DFT results

According to r2SCAN+rVV10, K3Y3TeS8 in R-3m has an EFG V_zz (Te) of -4.75 ×10²¹ V/m² and a (V_xx − V_yy)/V_zz at the Te site of 0.00.
At the DFT-r2SCAN level, BaAgAuF6 in C2 shows an EFG V_zz (Ag) of -15.2 ×10²¹ V/m², a (V_xx − V_yy)/V_zz at the Ag site of 0.85, an EFG V_zz (Ba) of -5.53 ×10²¹ V/m², a (V_xx − V_yy)/V_zz at the Ba site of 0.60, a Ba NQCC (absolute value) of 31.6 MHz and a highest Ba NQR frequency of 16.7 MHz.
According to DFT-r2SCAN, VRuAgO6 in C2/c, no. 15 has an EFG V_zz (V) of -4.05 ×10²¹ V/m², a (V_xx − V_yy)/V_zz at the V site of 0.44, a V NQCC (absolute value) of 5.09 MHz and a highest V NQR frequency of 1.07 MHz.
At the DFT-r2SCAN level, Zn2NiAc in Cmcm, no. 63 shows an EFG V_zz (Ac) of 14.1 ×10²¹ V/m², a (V_xx − V_yy)/V_zz at the Ac site of 0.44, an EFG V_zz (Ni) of 7.09 ×10²¹ V/m², a (V_xx − V_yy)/V_zz at the Ni site of 0.10, a Ni NQCC (absolute value) of 27.8 MHz and a highest Ni NQR frequency of 13.9 MHz.
According to r2SCAN+U, CeKRb2Br6 in P21/c, no. 14 has an EFG V_zz (Rb) of -1.62 ×10²¹ V/m², a (V_xx − V_yy)/V_zz at the Rb site of 0.86, a Rb NQCC (absolute value) of 5.22 MHz, a highest Rb NQR frequency of 2.91 MHz, an EFG V_zz (K) of 0.37 ×10²¹ V/m² and a (V_xx − V_yy)/V_zz at the K site of 0.72.
At the DFT-r2SCAN level, Rb2Zn3BeF12 in R-3m shows an EFG V_zz (Rb) of -0.10 ×10²¹ V/m², a (V_xx − V_yy)/V_zz at the Rb site of 0.00, a Rb NQCC (absolute value) of 0.319 MHz, a highest Rb NQR frequency of 0.160 MHz, an EFG V_zz (Zn) of 1.37 ×10²¹ V/m² and a (V_xx − V_yy)/V_zz at the Zn site of 0.50.
At the DFT-r2SCAN level, Al2Cu3Y in P6/mmm, no. 191 shows an EFG V_zz (Y) of 2.89 ×10²¹ V/m², a (V_xx − V_yy)/V_zz at the Y site of 0.00, an EFG V_zz (Cu) of 1.42 ×10²¹ V/m², a (V_xx − V_yy)/V_zz at the Cu site of 0.25, a Cu NQCC (absolute value) of 7.58 MHz and a highest Cu NQR frequency of 3.83 MHz.
According to r2SCAN+rVV10, RhGe2Te2Se2 in C2/m, no. 12 has an EFG V_zz (Te) of 24.2 ×10²¹ V/m², a (V_xx − V_yy)/V_zz at the Te site of 0.43, an EFG V_zz (Se) of -20.8 ×10²¹ V/m² and a (V_xx − V_yy)/V_zz at the Se site of 0.46.